4H-CSi, O interstitial neighboring antisite Si on the C sublattice, C_h site, net magnetic moment 0 μB at q = +2 and 1 μB at q = +1, not the lowest-energy form but a metastable one at q = +1 by DD-r2SCAN (remark: one charge is never the lowest (negative U); such values missed their lab check) -> E_em for electron capture at q = +2 (vertical, if radiative) 0.81 eV, Franck-Condon photoionization energy for electron release from charge +1 3.05 eV, vertical transition energy for radiative hole capture, initial charge state +1 0.46 eV, vertical optical ionization energy, hole to the valence band, initial charge state +2 2.69 eV
zincblende Si0.5Ge0.5, Ir substituting for Si, ordered compound, not a random alloy, M_tot(q = +1) = 0 μB, M_tot(q = 0) = 1 μB by HSE06 hybrid DFT (remark: such energies were too low in their lab check) -> E_em for electron capture at q = +1 (vertical, if radiative) 0.45 eV, Franck-Condon photoionization energy for electron release from charge 0 0.70 eV, vertical transition energy for radiative hole capture, initial charge state 0 0.40 eV, vertical optical ionization energy, hole to the valence band, initial charge state +1 0.65 eV
monoclinic O2Zr in #14, Nb substituting for Zr, overall spin moment 0 μB when the defect charge is +1, 1 μB when it is 0 by DD-r2SCAN (remark: the host also self-traps holes; such values missed their lab check) -> vertical transition energy for radiative hole capture, initial charge state 0 3.20 eV, vertical optical ionization energy, hole to the valence band, initial charge state +1 5.07 eV
Si, Cu interstitial neighboring a substitutional Ge impurity, overall spin moment 0 μB when the defect charge is +1, 1 μB when it is 0 by HSE06 hybrid DFT (remark: depends on the cell's size; such energies were too low in their lab check) -> E_em for electron capture at q = +1 (vertical, if radiative) 0.08 eV, Franck-Condon photoionization energy for electron release from charge 0 0.10 eV, vertical transition energy for radiative hole capture, initial charge state 0 1.04 eV, vertical optical ionization energy, hole to the valence band, initial charge state +1 1.06 eV
monoclinic HfO2, O vacancy neighboring W substituting for Hf, O sublattice position coordinated by 3 Hf atoms, mean separation 2.08 Å, total spin magnetization 1 μB (charge state +3), 2 μB (charge state +2) by HISS (remark: the spin is unsure; the pair isn't bound at some charges; such values missed their lab check) -> E_em for electron capture at q = +3 (vertical, if radiative) 2.11 eV, Franck-Condon photoionization energy for electron release from charge +2 4.42 eV
rutile O2Sn in #136, Zn substituting for Sn, overall spin moment 2 μB when the defect charge is 0, 1 μB when it is -1 by HSE06 hybrid DFT (remark: the same atoms are lower as another defect; such energies were too low in their lab check) -> E_em for electron capture at q = 0 (vertical, if radiative) 0.57 eV, Franck-Condon photoionization energy for electron release from charge -1 2.81 eV, vertical optical ionization energy, hole to the valence band, initial charge state 0 2.29 eV
GaN, S substituting for N neighboring Li substituting for Ga, overall spin moment 1 μB when the defect charge is 0, 0 μB when it is -1 by r2SCAN meta-GGA (remark: such energies were too low in their lab check) -> E_em for electron capture at q = 0 (vertical, if radiative) 1.53 eV, vertical optical ionization energy, hole to the valence band, initial charge state 0 0.83 eV
β-Ga2O3 in #12, O vacancy neighboring C substituting for O, O sites: CN = 3 to Ga, d_avg = 1.91 Å, and CN = 4 to Ga, d_avg = 2.01 Å, M = 1 μB (q = +1), 0 μB (q = 0), metastable at q = +1 by HSE06 hybrid DFT (remark: one charge is never the lowest (negative U); the host also self-traps holes; such energies were too low in their lab check) -> vertical transition energy for radiative hole capture, initial charge state 0 1.19 eV, vertical optical ionization energy, hole to the valence band, initial charge state +1 3.69 eV
hexagonal La2O3 in P-3m1, vanadium (V, which isn't a vacancy) on La's site, net spin 0 μB at charge +2 and 1 μB at charge +1 by HISS (remark: the host also self-traps holes; such values missed their lab check) -> vertical transition energy for radiative hole capture, initial charge state +1 1.05 eV, vertical optical ionization energy, hole to the valence band, initial charge state +2 4.08 eV
ordered Hf0.5Zr0.5O2 in #7, H interstitial neighboring C substituting for O, O site, 2 Hf + 2 Zr neighbours at a mean 2.19 Å, net moment 1 μB at charge -2 and 0 μB at charge -3, metastable form at charge -2 by HSE06 hybrid DFT (remark: one charge is never the lowest (negative U); the host also self-traps holes; such energies were too low in their lab check) -> vertical transition energy for radiative hole capture, initial charge state -3 1.99 eV, vertical optical ionization energy, hole to the valence band, initial charge state -2 3.93 eV
rutile O2Ti in #136, Ni substituting for Ti, overall spin moment 0 μB when the defect charge is 0, 1 μB when it is -1 by r2SCAN meta-GGA (remark: the same atoms are lower as another defect; the spin is unsure; a lower electronic state was found; depends on the cell's size; such energies were too low in their lab check) -> E_em for electron capture at q = 0 (vertical, if radiative) 1.07 eV
C in #227, substitutional Ti impurity, overall spin moment 1 μB when the defect charge is +1, 0 μB when it is 0 by HISS (remark: such values missed their lab check) -> E_em for electron capture at q = +1 (vertical, if radiative) 5.39 eV, vertical optical ionization energy, hole to the valence band, initial charge state +1 0.63 eV